DFT results

## Nd2Cu2Cd (Cmmm)
PBEsol results
volume: 22.0 Å³ per atom

## Ba2Sr2SeTe3 (Cmmm)
HSEsol results
remark: doubtful
mean electron mass: 0.36 electron masses

## (11-20)-oriented CoAs2O6 surface (P-31m), 4.8 Å film
HISS results
remark: not the ground state
calculated band gap: 4.57 eV

## (100)-oriented Rb2PdH4 surface (I4/mmm), 9.0 Å film
PBEsol+DMFT results
remark: doubtful: differences from other cells or methods may come from unequal k-meshes, smearings or other settings
calculated band gap: 2.54 eV

## ScCu3Ga2 (P63/mmc), (10-10) surface, 7.2 Å film
HISS results
work function: 4.32 eV

## Cd8Se5Te3 (P3m1), neutral Se vacancy (site 3 of 5), 48-atom cell
HSE06 results
mean outward shift of the defect site's first shell of neighbours: -0.277 Å
largest shift of a host atom: 0.722 Å

## (100)-oriented PdPtGe surface (I-4m2), 6.0 Å film
r2SCAN+SOC results
density of states within about 0.2 eV of the Fermi level: 0.290 states/eV per atom

## (11-20)-oriented Rb2LiAlF6 surface (P-3m1), 11.7 Å film
HSE06 results
ionization potential: 8.73 eV

## BaSrCa4P4 (C2/m)
PBEsol results
remark: doubtful: it relaxed to a cell whose proportions differ from the given one's by over 8%
bulk modulus: 43 GPa

## AgCo2GaF8 (Cmmm), Cd substituting for Ag, 1 in 4
r2SCAN+rVV10 results
remark: not the ground state
net spin moment of the cell: 23 μB
largest spin moment on one atom: 2.593 μB

## (010)-oriented PbSnSSe surface (P21/m), 8.4 Å film
HSE06 results
electron affinity: 3.28 eV

## (110)-oriented Sc5RuAl4 surface (P4/mmm), 4.7 Å film
optPBE-vdW results
density of states within about 0.2 eV of the Fermi level: 0.866 states/eV per atom